Computed values

Calculations on a single Rh adatom on bare InP(110) (including any reaction with the surface) with HSE06+D3(BJ)//r2SCAN+rVV10 (remark: the same calculation in r2SCAN+rVV10 missed its lab check; it reacts with the surface, and a lower structure may well be missing) yield an Eb = E_slab + E_atom − E_slab+atom of 3.83 eV.